Computed values

## rhombohedral ScInS2 [No. 166]
WC results
remark: doubtful: the gap is so narrow that the bands may be inverted
orientationally averaged effective hole mass (harmonic average): 0.250 m0